Computed values

formula & symmetry & case & experimental value & functional & remark & result \\
\hline
Sr2LaNbN4 & Pmn21 & neutral Sr interstitial, 32-atom cell & - & DD-r2SCANH & - & calculated width of the largest electronic gap close to E$_F$ 1.816 eV; calculated HOMO-LUMO gap 0.663 eV; total magnetic moment per cell 2 μB; maximum local spin moment 0.045 μB \\
Sc2CuSe & Cmcm & (001) surface, 11.6 Å film & - & PET-OMAD-S (machine-learned potential) & - & surface energy 1.25 J m-2 \\
YPd8Ga4 & C2/m & Sn substituting for Ga, 1 in 8 & - & MACE-MPA-0 (machine-learned potential) & - & substitution energy E$_{sub}$ 0.69 eV \\
C$_3$SiTiW & P3m1 & - & - & PET-OMat-S (machine-learned potential) & without LO-TO splitting & highest Γ-point phonon frequency 758 1/cm \\
Co2NiCu2 & R-3m & - & - & PBEsol & - & B$_0$ 202 GPa \\
FeSb$_2$Y$_6$ & P$\bar{6}$2m & - & - & HSE12s & doubtful: the cells may be in different spin or electronic states, so their differences needn't come from the stated change & density of electronic states g(E) within roughly 0.4 eV on either side of the Fermi level 0.755 states/eV per atom; spin polarization around the Fermi energy -17.61 %; maximum local spin moment 3.326 μB \\
bcc Fe(110) surface & Im$\bar{3}$m & 11.8 Å thin film & Fe (Im-3m): mean surface energy 2 J/m² & MEAM (force field) & - & surface energy 2.35 J m-2 \\
ScFeCo2Sb2 & Pmn21 & (010) surface, 8.2 Å film & - & PBEsol & - & mean distance to the closest neighbouring atom 2.417 Å; film thickness (nucleus to nucleus) 6.234 Å; closest atom–atom distance 2.217 Å \\
CdZn4S2Se3 & Imm2 & - & - & HSE06 & - & calculated minimum direct band gap 2.233 eV \\
CaNi$_4$Sb$_2$(100) surface & P4$_2$/mnm & 11.3 Å thin film & - & r²SCAN & - & surface energy 0.91 J m-2 \\
AlN$_5$Sc$_2$Y$_2$(100) surface & C2/m & 14.1 Å thin film & - & r2SCAN+rVV10 & - & work function Φ 2.93 eV \\
Mg$_5$SrZn$_2$ & Immm & In incorporated on the Mg sublattice (InMg) (10-fold site), on 1 of 15 sublattice sites & - & r²SCAN & - & density of electronic states g(E) within roughly 0.4 eV on either side of the Fermi level 0.439 states/eV per atom \\
CrFeLaP$_2$ & I$\bar{4}$m2 & - & - & HSE06 & - & density of electronic states g(E) within roughly 0.4 eV on either side of the Fermi level 0.377 states/eV per atom; spin polarization around the Fermi energy 9.90 %; maximum local spin moment 2.552 μB \\
SrLaCoH6 & F-43m & neutral La vacancy, 36-atom cell & - & HSE06 & - & density of electronic states g(E) within roughly 0.4 eV on either side of the Fermi level 0.091 states/eV per atom; spin polarization around the Fermi energy 99.97 %; maximum local spin moment 0.952 μB \\
Ag$_2$Cl$_6$Hf & P$\bar{3}$1m & 2D form, number of layers: 1 & - & HISS+SOC & - & CBM depth below vacuum 3.63 eV \\
Ba3Pd4Au4 & I-42m & - & - & r²SCAN & - & a 8.215 Å; c-axis lattice parameter 8.215 Å \\
chalcopyrite GeN$_2$Zn(110) surface & - & 4.8 Å thin film & bulk GeN2Zn (Pna21): band gap 3.2 eV & PBEsol & - & calculated E$_g$ 1.37 eV \\
AgBr$_3$(10$\bar{1}$0) surface & R$\bar{3}$m & 12.1 Å thin film & - & PBEsol & doubtful: the gap is so narrow that the bands may be crossed or inverted & calculated E$_g$ 0.02 eV \\
CaAuZn3 & - & (100) film, about 8 Å thick, with Pt for the outermost Au & - & vdW-DF2 & - & work function Φ 3.62 eV \\
TaPt3S4Se4 & P3m1 & neutral Pt vacancy (site 1 of 3), 36-atom cell, from the pure elements & - & TM & doubtful: it includes the strain energy of another functional's geometry & defect formation energy 3.57 eV \\
BiCsF$_6$Rb$_2$ & R3 & - & - & HSE06 & - & calculated width of the largest electronic gap close to E$_F$ 6.257 eV; calculated HOMO-LUMO gap 6.257 eV \\
CuAlSeTe & I212121 & - & - & r²SCAN & - & a 5.831 Å; lattice constant b 5.834 Å; c-axis lattice parameter 11.50 Å \\
GaLaPd & P31m & In incorporated on the Ga sublattice (InGa), on 1 of 9 sublattice sites & - & PBEsol & - & substitution energy E$_{sub}$ 0.18 eV \\
Ag$_3$Pd & - & (100) thin film, ~12 Å thick ({0001} of the parent hexagonal lattice), outermost Ag replaced by Li & - & r²SCAN & - & density of electronic states g(E) within roughly 0.2 eV on either side of the Fermi level 0.239 states/eV per atom \\